Calculated properties

* NbMoPtAl₅ (Pmm2, #25): BEEF-vdW density of states within about 0.2 eV of the Fermi level 0.453 states/eV per atom